Calculated properties

Task: estimate the r2SCAN result for tetragonal GaAu4Ca2Ge3 [P-4m2] (+1% uniaxial strain along [001], other dimensions held).
Answer: mean distance to the nearest neighbour 2.708 Å, shortest distance from Ca to its first shell of neighbours 3.271 Å and longest distance from Ca to its first shell of neighbours 3.575 Å

Q: What does r2SCAN give for cubic InFeRuNb [F-43m] (+3% biaxial strain in the (001) plane, other dimensions held)?
A: The mean distance to the nearest neighbour is 2.753 Å, the shortest distance from In to its first shell of neighbours is 2.753 Å and the longest distance from In to its first shell of neighbours is 2.753 Å.

Task: estimate the HSE06 result for cubic SnFeNbLi [F-43m] (+1% biaxial strain in the (001) plane, other dimensions held).
Answer: mean distance to the nearest neighbour 2.648 Å, shortest distance from Nb to its first shell of neighbours 2.648 Å and longest distance from Nb to its first shell of neighbours 2.648 Å

Task: estimate the HSE06 result for tetragonal GaAuS2 [I-42d] (on the lattice of AgGaS2).
Answer: mean distance to the nearest neighbour 2.368 Å and mean distance from the Au site to its 4 nearest neighbours 2.542 Å

Task: estimate the r2SCAN result for tetragonal VS2 [P42/mnm] (+2.25% shear strain between [001] and [110]).
Answer: mean distance to the nearest neighbour 2.286 Å, shortest distance from S to its first shell of neighbours 2.281 Å and longest distance from S to its first shell of neighbours 2.394 Å

Q: What does PBEsol give for rhombohedral Mg4NiGdGe2 [R-3m] (on the lattice of GdNiAl4Ge2)?
A: The mean distance to the nearest neighbour is 2.563 Å and the mean distance from the Mg site to its first shell of neighbours is 2.710 Å.

Task: estimate the r2SCAN result for güggenite (Cu2MgO3) (+1.5% shear strain between [100] and [001]).
Answer: mean distance to the nearest neighbour 1.935 Å, shortest distance from O to its first shell of neighbours 1.904 Å and longest distance from O to its first shell of neighbours 2.145 Å

Q: What does r2SCAN give for rhombohedral AlHgAg2Sc4 [R-3m] (on the lattice of Sc4Ag2ZnAl)?
A: The mean distance to the nearest neighbour is 2.878 Å and the mean distance from the Hg site to its 8 nearest neighbours is 2.940 Å.